Simulation summary

| Crystal | Space group | Case | experiment | Theory | Remark | Specific surface energy [J m-2] |
|---|---|---|---|---|---|---|
| RuCu<sub>2</sub>Al<sub>6</sub> | P-3m1 | (10-10) facet, t<sub>film</sub> = 10.5 Å | - | DFT-HSE06 | doubtful: it includes the strain energy of another functional's geometry | 1.6 |
| Au<sub>2</sub>Ag<sub>7</sub>Ga<sub>2</sub> | C2/m | (110) facet, t<sub>film</sub> = 4.6 Å | - | DFT-HSE06 | doubtful: it includes the strain energy of another functional's geometry | 0.8 |
| CoPt4 | I4/m | (110) surface, 12.9 Å film | - | MEAM (force field) | - | 2.6 |
| UGe<sub>3</sub> | Pm-3m | (111) facet, t<sub>film</sub> = 7.2 Å | - | mBEEF | doubtful: it includes the strain energy of another functional's geometry | 1.3 |
| Ti<sub>2</sub>VSi<sub>3</sub> | Amm2 | (010) facet, t<sub>film</sub> = 7.5 Å | - | DFT-PBEsol | - | 2.3 |
| Co<sub>4</sub>PtNi | P6/mmm | (11-20) facet, t<sub>film</sub> = 8.0 Å | - | DFT-r2SCAN | - | 2.2 |
| Ta | Im-3m | (001) facet, t<sub>film</sub> = 11.5 Å | Ta (bcc, Im-3m): mean surface energy = 2.9 J/m² (best value, extrapolated to 0 K) | EAM (force field) | - | 2.3 |
| HfAgZn | I4mm | (110) facet, t<sub>film</sub> = 10.8 Å | - | DFT-HSE06 | doubtful: it includes the strain energy of another functional's geometry | 1.4 |
| fergusonite LaNbO<sub>4</sub> | C2/c | (110) facet, t<sub>film</sub> = 14.6 Å | - | DFT (LDA) | doubtful: it includes the strain energy of another functional's geometry | 1.2 |
| Cr<sub>4</sub>AlTe<sub>8</sub> | F-43m | (001) facet, t<sub>film</sub> = 16.6 Å | - | DFT-r2SCAN | - | 0.3 |
| CaZnOS | P6<sub>3</sub>mc | (11-20) facet, t<sub>film</sub> = 7.5 Å | - | DFT (LDA) | doubtful: it includes the strain energy of another functional's geometry | 0.9 |
| Y<sub>2</sub>Cu<sub>2</sub>O<sub>5</sub> | C2/m | (100) facet, t<sub>film</sub> = 22.9 Å | - | MACE-MPA-0 (machine-learned potential) | - | 0.6 |
| Ta5VMo4 | P4/mmm | (110) surface, 6.8 Å film | - | WC | doubtful: it includes the strain energy of another functional's geometry | 3.1 |
| TaMoO<sub>4</sub> | I4<sub>1</sub>md | (100) facet, t<sub>film</sub> = 10.3 Å | - | SCAN | doubtful: it includes the strain energy of another functional's geometry | 1.4 |
| Ti<sub>2</sub>AgAl<sub>3</sub> | P3m1 | (11-20) facet, t<sub>film</sub> = 8.7 Å | - | PET-OMat-S (machine-learned potential) | - | 1.3 |
| MgPbSnSe<sub>3</sub> | P3m1 | (11-20) facet, t<sub>film</sub> = 6.2 Å | - | WC | doubtful: it includes the strain energy of another functional's geometry | 0.5 |
| Zn3SSe2 | Cc | (010) surface, 17.6 Å film | - | DFT-PBEsol | - | 0.5 |
| MgYPdAg | F-43m | (110) facet, t<sub>film</sub> = 12.0 Å | - | DFT-r2SCAN | - | 1.0 |
| W<sub>5</sub>Mo<sub>4</sub> | C2/m | (100) facet, t<sub>film</sub> = 9.4 Å | - | PET-OMAD-S (machine-learned potential) | - | 4.0 |
| BaAgBi | P-6m2 | (11-20) facet, t<sub>film</sub> = 4.9 Å | - | PET-OMat-S (machine-learned potential) | - | 0.5 |
| Ba2PtAs2 | C2/m | (010) surface, 6.4 Å film | - | DFT-r2SCAN | - | 0.8 |
| Mg<sub>4</sub>PtCu | I422 | (100) facet, t<sub>film</sub> = 9.6 Å | - | DFT-HSE06 | doubtful: it includes the strain energy of another functional's geometry | 1.2 |
| InAl2NP2 | I-4m2 | (100) surface, 3.7 Å film | - | DFT-r2SCAN | - | 0.7 |
| TaW<sub>2</sub>Mo | Immm | (010) facet, t<sub>film</sub> = 4.5 Å | - | DFT-r2SCAN | - | 3.2 |
| In<sub>3</sub>Se<sub>4</sub> | C2/m | (110) facet, t<sub>film</sub> = 3.8 Å | - | PET-OMat-S (machine-learned potential) | - | 0.1 |
| FePd2Cu | I4/mmm | (100) surface, 9.7 Å film | - | DFT-r2SCAN | - | 1.9 |
| Ru<sub>2</sub>Al<sub>3</sub> | I4/mmm | (110) facet, t<sub>film</sub> = 6.5 Å | - | DFT-r2SCAN | - | 2.2 |
| (100)-oriented tetragonal RbMoPO5Cl surface | P4/nmm, #129 | 12.9 Å thick | - | DFT-r2SCAN | - | 0.4 |
| K<sub>3</sub>InBr<sub>4</sub> | I4/mmm | (100) facet, t<sub>film</sub> = 13.1 Å | - | r2SCAN+D3(BJ)-ATM | - | 0.2 |
| SrAg<sub>2</sub>Zn | R3m | (11-20) facet, t<sub>film</sub> = 4.5 Å | - | SevenNet-l3i5 (machine-learned potential) | - | 0.5 |
| CoPdNi<sub>3</sub> | Cm | (010) facet, t<sub>film</sub> = 6.4 Å | - | DFT-HSE06 | doubtful: it includes the strain energy of another functional's geometry | 1.6 |
| Pd<sub>3</sub>Se | I-4 | (110) facet, t<sub>film</sub> = 14.3 Å | - | DFT-PBEsol | - | 1.3 |